First-principles data

Compound & Symmetry & Theory & Result \\
\hline
ZnAl2 & Pnma & r2SCAN & calculated density 4.24 g/cm3; formation energy with respect to competing phases 43 meV/atom; cohesive energy of the solid 2.84 eV per atom; N(E_F) 0.34 per eV per atom \\
sodium gallium hydride (NaGaH4) & P31c & r2SCAN+rVV10 & calculated density 2.04 g/cm3; formation energy with respect to competing phases 53 meV/atom; cohesive energy of the solid 2.36 eV per atom \\
SrPd2P2 & P4/mmm & r2SCAN & calculated density 6.73 g/cm3; formation energy with respect to competing phases 21 meV/atom; cohesive energy of the solid 4.24 eV per atom; N(E_F) 0.33 per eV per atom \\
MnRh3P & P4/nmm & r2SCAN & calculated density 9.42 g/cm3; formation energy with respect to competing phases 50 meV/atom; cohesive energy of the solid 5.21 eV per atom; N(E_F) 0.52 per eV per atom \\
Na2BaTi2N4 & I4_1/acd & r2SCAN & calculated density 3.97 g/cm3; cohesive energy of the solid 4.77 eV per atom \\
KI5O13 & C2 & r2SCAN+rVV10 & calculated density 4.93 g/cm3; cohesive energy of the solid 2.84 eV per atom \\
CaNi2P2 & I4/mmm & r2SCAN & calculated density 5.17 g/cm3; formation energy with respect to competing phases -43 meV/atom; cohesive energy of the solid 4.56 eV per atom; N(E_F) 0.41 per eV per atom \\
Na2PbBi & Fm-3m & r2SCAN+rVV10 & calculated density 7.03 g/cm3; formation energy with respect to competing phases 69 meV/atom; cohesive energy of the solid 2.25 eV per atom; N(E_F) 0.45 per eV per atom \\
Sr2TiGeO6 & Fm-3m & r2SCAN & calculated density 5.69 g/cm3; formation energy with respect to competing phases 9 meV/atom; cohesive energy of the solid 5.90 eV per atom \\
Nb3Te4 & P63/m & r2SCAN+rVV10 & calculated density 7.20 g/cm3; formation energy with respect to competing phases -33 meV/atom; cohesive energy of the solid 4.89 eV per atom; N(E_F) 0.48 per eV per atom \\
NaW2O6 & P4/mmm & r2SCAN & calculated density 7.17 g/cm3; formation energy with respect to competing phases -1 meV/atom; cohesive energy of the solid 6.12 eV per atom; N(E_F) 0.15 per eV per atom \\
AuSb8 & P-1 & r2SCAN & calculated density 7.32 g/cm3; formation energy with respect to competing phases 38 meV/atom; cohesive energy of the solid 2.62 eV per atom; N(E_F) 0.32 per eV per atom \\
La3Al2Si2 & Immm & PBEsol & calculated density 5.06 g/cm3; N(E_F) 0.81 per eV per atom \\
Ga3Sb2HTe & Cmc2_1 & r2SCAN+D4 & calculated density 5.12 g/cm3; formation energy with respect to competing phases 53 meV/atom \\
LiBaSn3 & I4mm & r2SCAN & calculated density 5.76 g/cm3; formation energy with respect to competing phases 27 meV/atom; cohesive energy of the solid 3.20 eV per atom; N(E_F) 0.23 per eV per atom \\
Ba3Ge3I2 & C2/m & r2SCAN+rVV10 & calculated density 5.06 g/cm3; formation energy with respect to competing phases 65 meV/atom; cohesive energy of the solid 3.87 eV per atom; N(E_F) 0.28 per eV per atom \\
BaSiN2 & P41212 & r2SCAN & calculated density 5.48 g/cm3; cohesive energy of the solid 5.33 eV per atom \\
YScIr2 & Fm-3m & r2SCAN & calculated density 11.77 g/cm3; formation energy with respect to competing phases 61 meV/atom; cohesive energy of the solid 6.53 eV per atom; N(E_F) 0.32 per eV per atom \\
YCuZn & Imm2 & r2SCAN & calculated density 6.47 g/cm3; formation energy with respect to competing phases 9 meV/atom; cohesive energy of the solid 3.50 eV per atom; N(E_F) 0.66 per eV per atom \\
CaDyAlO4 & I4mm & r2SCAN & calculated density 6.26 g/cm3; formation energy with respect to competing phases 18 meV/atom \\
ThCoP & I4_1md & r2SCAN & calculated density 9.89 g/cm3; formation energy with respect to competing phases 49 meV/atom; cohesive energy of the solid 5.80 eV per atom; N(E_F) 0.59 per eV per atom \\
KScH3 & Pm-3m & r2SCAN & calculated density 2.07 g/cm3; formation energy with respect to competing phases 220 meV/atom; cohesive energy of the solid 2.72 eV per atom; N(E_F) 0.41 per eV per atom \\
Tl2FeGaSe4 & Cm & r2SCAN+rVV10 & calculated density 6.49 g/cm3; cohesive energy of the solid 3.44 eV per atom \\
NaTl2Bi & Fm-3m & r2SCAN & calculated density 8.76 g/cm3; formation energy with respect to competing phases 13 meV/atom; cohesive energy of the solid 2.07 eV per atom; N(E_F) 0.06 per eV per atom \\
InGeTe & R-3m & r2SCAN+rVV10 & calculated density 5.61 g/cm3; formation energy with respect to competing phases 38 meV/atom; cohesive energy of the solid 3.32 eV per atom; N(E_F) 0.01 per eV per atom \\
TcRuSi2 & Fm-3m & r2SCAN & calculated density 8.45 g/cm3; formation energy with respect to competing phases 44 meV/atom; cohesive energy of the solid 6.02 eV per atom; N(E_F) 0.50 per eV per atom \\
YPdH3 & Cmcm & r2SCAN & calculated density 6.38 g/cm3; cohesive energy of the solid 3.66 eV per atom; N(E_F) 0.272 per eV per atom \\
TlInSiF6 & P3m1 & r2SCAN+rVV10 & calculated density 5.73 g/cm3; formation energy with respect to competing phases 8 meV/atom; cohesive energy of the solid 4.51 eV per atom \\
LiMnN2 & P6_3/mmc & r2SCAN & calculated density 4.72 g/cm3; formation energy with respect to competing phases 180 meV/atom; cohesive energy of the solid 3.96 eV per atom \\
LiGe2SbO6 & C2/c & r2SCAN+rVV10 & calculated density 5.05 g/cm3; formation energy with respect to competing phases 40 meV/atom; cohesive energy of the solid 4.80 eV per atom \\
Cs2Al2As2O7 & Imm2 & r2SCAN & calculated density 3.94 g/cm3; formation energy with respect to competing phases -44 meV/atom; cohesive energy of the solid 4.94 eV per atom \\
Rb2HgO2 & I4/mmm & r2SCAN & calculated density 5.50 g/cm3; formation energy with respect to competing phases -248 meV/atom; cohesive energy of the solid 2.68 eV per atom \\